Calculated properties

Mercury at the aluminum position (Hg_Al) in α-CuAlCl4 (1/4 substitution) was studied in GGA-PBEsol, where its total spin magnetic moment of the cell equals 0.999 μB and its maximum local spin moment equals 0.179 μB.
Cadmium at the iron position (Cd_Fe) in rhombohedral CrFeO3 in R-3 (1/8 substitution) was studied in r²SCAN+rVV10, where its total spin magnetic moment of the cell equals 12 μB and its maximum local spin moment equals 3.778 μB.
Antimony at the tin position (Sb_Sn) (4-fold site) in cubic GeSn5N8 in F-43m (20% Sb substitution) was studied in PBEsol+D3 (remark: doubtful), where its total spin magnetic moment of the cell equals 0.009 μB and its maximum local spin moment equals 0.001 μB.
Phosphorus at the selenium position (P_Se) (site 2 of 4) in trigonal WSSe in P3m1 (1/12 substitution) was studied in GGA-PBE (remark: doubtful), where its total spin magnetic moment of the cell equals 0.000 μB and its maximum local spin moment equals 0.000 μB.